Calculated properties

compound  symmetry  system  theory  calculated bandgap [eV]
ordered Zr<sub>0.25</sub>Ti<sub>0.75</sub>N  C2/m  +3% equibiaxial strain in (010)  GGA-PBE  0.00